First-principles data

We ran DFT-PBEsol on a (001)-oriented CaPbO3 surface (Pnma) (11.3 Å film) and found that its IP is 6.02 eV. We ran DFT (r2SCAN) on the (111) surface of alpha′-Ag3In (Pm-3m) (7.2 Å film) (remark: doubtful) and found that its electron work function is 4.40 eV. When VPd2Zn (P4/mmm) is calculated with DFT-PBEsol, the electronic DOS in a window of about ±0.2 eV centered on the Fermi energy is 0.614 states/eV per atom, the ⟨vF⟩ is 4.008 10⁵ m/s, the Voigt–Reuss–Hill shear modulus is 86.74 GPa, the isotropic Young's modulus in the Voigt–Reuss–Hill (VRH) scheme is 226.2 GPa, the single-crystal elastic constant C11 is 350.1 GPa and the single-crystal elastic constant C12 is 80.88 GPa. We ran DFT (r2SCAN) on Pb2SnS2Se (P-3m1) and found that its cell volume per atom is 26.8 Å³/atom. We ran DFT (r2SCAN) on a (010)-oriented Nb3MoRu surface (Cmcm) (16.1 Å film) and found that its specific surface energy is 3.04 J m⁻². We ran hybrid DFT (HSE06) on Ti substituting for Hf in HfCuAl2 (P4/mmm) (1 in 8) and found that its energy of substitution is 0.06 eV. We ran DFT-PBEsol on a (11-20)-oriented CoCuAl3 surface (R3m) (6.8 Å film) and found that its specific surface energy is 1.35 J m⁻². We ran HISS on a C atom occupying a N lattice site (C(N)) in YTiNO2 (I2_12_12_1) (1 in 8) and found that its theoretical width of the largest electronic gap close to EF is 1.863 eV, its theoretical HOMO-LUMO gap is 1.863 eV, its net magnetic moment of the simulation cell (spin only) is 1 μ_B and its maximum site-projected spin moment is 0.466 μ_B. When a (100)-oriented Cd5HgTe6 surface (C2) (20.7 Å film) is calculated with hybrid DFT (HSE06), the IP is 5.60 eV. When GaFeN2 (P-4m2) is calculated with RPA@r²SCAN (remark: doubtful: the cell and its end members may not have kept one structure), the alloy formation enthalpy from the F-43m parent compounds GaN and FeN is 322.4 meV atom⁻¹. When the neutral H interstitial (H(i)) in PuO2 (Fm-3m) (24-atom cell) is calculated with DFT (r2SCAN), the net magnetic moment of the simulation cell (spin only) is 33 μ_B and the maximum site-projected spin moment is 4.205 μ_B. When Mg4IrPtSi2 (P-6m2) is calculated with hybrid DFT (HSE06), the electronic DOS in a window of about ±0.2 eV centered on the Fermi energy is 0.125 states/eV per atom. We ran PET-MAD-S 1.6 (machine-learned potential) on K2PtSb2 (Cmcm) and found that its formation energy is -0.57 eV/atom. When a Mo atom occupying a Fe lattice site (Mo(Fe)) in FeAuZn (P4/nmm) (1 in 8) is calculated with DFT-PBEsol (remark: doubtful), the net magnetic moment of the simulation cell (spin only) is 11.47 μ_B. We ran SOGGA on a Hg atom occupying a Zn lattice site (Hg(Zn)) (next to 6 Cu and 6 Zn) in Cu4Zn5 (I4/mmm) (1 in 15) (remark: doubtful: it includes the strain energy of another functional's geometry) and found that its energy of substitution is 0.64 eV. We ran hybrid DFT (HSE06) on a slab cut parallel to the (100) plane of Ni5Ge (about 11 Å thick, with Pt for the outermost Ni) (remark: doubtful) and found that its electron work function is 5.03 eV.